InGaZnO4 (amorphous), H atom (neighbours In at 1.75 Å (which has 4 O), Zn at 1.99 Å (3 O); nearest O at 2.54 and 2.60 Å) at an O vacancy holding one H (charge -1; as H on metal; the missing O was bonded to 3 In and 1 Zn; nearest metals Zn at 1.6 Å, In at 2.0 Å, In at 2.3 Å, In at 2.5 Å and Ga at 3.6 Å) by LAK on r2SCAN geometries (remark: such values missed their lab check, which had only other elements; a learned potential made the glass; metals trap two of the electrons, and in HSE06 such forms are almost never as stable as charge +1) → ²H QCC (C_Q) 0.055 MHz, η (EFG) 0.18
amorphous 2:1:1 indium-gallium-zinc oxide, H atom (neighbours Ga at 1.64 Å (which has 3 O), Ga at 1.86 Å (4 O), Zn at 2.18 Å (4 O); nearest O at 2.49 and 2.55 Å) at an O vacancy holding two H (charge +2; as one H on metal and a hydroxyl; the missing O was bonded to 2 Ga and 1 Zn; nearest metals Ga at 1.8 Å, Ga at 1.9 Å, Zn at 2.1 Å, Ga at 2.5 Å and Ga at 3.7 Å) by LAK on r2SCAN geometries (remark: such values missed their lab check, which had only other elements; a learned potential made the glass) → ²H QCC (C_Q) 0.086 MHz, η (EFG) 0.16
amorphous 1:3:2 indium-gallium-zinc oxide, H atom (neighbours In at 1.86 Å (which has 3 O), In at 1.98 Å (5 O); nearest O at 2.50 and 2.59 Å) at an O vacancy holding one H (charge -1; as H on metal; the missing O was bonded to 2 In, 1 Ga and 1 Zn; nearest metals In at 2.0 Å, In at 2.2 Å, Ga at 2.2 Å, Zn at 2.3 Å and Ga at 3.5 Å) by LAK on r2SCAN geometries (remark: such values missed their lab check, which had only other elements; a learned potential made the glass; metals trap two of the electrons, and in HSE06 such forms are almost never as stable as charge +1) → ²H QCC (C_Q) 0.061 MHz, η (EFG) 0.32
amorphous 1:2:1 indium-gallium-zinc oxide, H atom (neighbours Ga at 1.67 Å (which has 4 O), Zn at 1.74 Å (4 O); nearest O at 2.39 and 2.41 Å) at interstitial H (charge -1; as H on metal; nearest metals Ga at 1.7 Å, Zn at 1.7 Å, Ga at 2.5 Å, Zn at 2.7 Å and Ga at 3.0 Å) by DFT-r2SCAN (remark: such values missed their lab check, which had only other elements; a learned potential made the glass; usually not the lowest form at this charge; includes a lasting rearrangement of the glass) → ²H QCC (C_Q) 0.051 MHz, η (EFG) 0.57